one H₂S molecule on free-standing monolayer h-BN with a 13-atom hole (the three rings about one B) whose 9 rim atoms each carry one H, at the physisorption minimum by r2SCAN+rVV10 => center-of-mass distance from the midplane of the sheet 0.79 Å, lateral distance of the center of mass from the defect center 0.04 Å, angle between the line from the molecule's S to the mean of its H and the normal that points away from the sheet 28 degrees, net molecular charge (Bader) 0.02 e, closest approach of the molecule's H atoms to the sheet's H atoms 2.67 Å, min. r(S_mol···H_sheet) 2.95 Å
one CO molecule on free-standing monolayer 1H-MoS2 with a hole of one ring (three Mo and three S columns), in its physisorption well by r2SCAN+rVV10 (remark: the molecule can also react with the sheet) => center-of-mass distance from the midplane of the sheet 3.43 Å, lateral distance of the center of mass from the defect center 1.18 Å, angle between the line from the molecule's O to its C and the normal that points away from the sheet 81 degrees, net molecular charge (Bader) -0.02 e, min. r(C_mol···S_sheet) 3.39 Å, min. r(O_mol···Mo_sheet) 3.94 Å
one H2 molecule on free-standing graphene with a trivacancy, at the physisorption minimum by r2SCAN+rVV10 (remark: the molecule can also react with the sheet) => center-of-mass distance from the midplane of the sheet 2.75 Å, lateral distance of the center of mass from the defect center 0.12 Å, tilt angle of the molecular axis from the sheet normal 4 °, net molecular charge (Bader) 0.00 e, min. r(H_mol···C_sheet) 2.82 Å, H-H bond distance in the molecule 0.744 Å